Compound, System, Functional, Remark, Stable charge across the gap of In0.5Ga0.5As [e]
Ga dangling bond (backed by three As) with added H near the interface of Al2O3 on In0.5Ga0.5As(110), 0.8 Å inside In0.5Ga0.5As from its lower (110) interface with Al2O3 (interface 2), r2SCAN meta-GGA, one site in one model; shallow levels aren't counted; a lower structure may be missing, 0.00